Computed values

atomic Cl adsorbed on Si(100)-(2×1), with one OH and one H on each dimer, and every OH on the same side of the row (coverage 0.85 per nm²) was studied in r²SCAN+rVV10 (remark: a bond of the surface opens), where its deformation energy of the surface equals 2.37 eV, its interaction energy of adsorbate and substrate frozen in their adsorbed geometries equals -4.58 eV, its nonlocal dispersion contribution to the adsorption energy equals -0.15 eV, its ΔZPE_ads equals 0.03 eV and its highest-frequency harmonic mode of the adsorbate equals 494 cm-1.
[FeF$_{3}$(OH)]²⁻(aq) (distorted tetrahedral, quintet) was studied in B3LYP-D4/C-PCM with no outer waters, where its highest normal-mode frequency (harmonic) equals 3817 cm-1.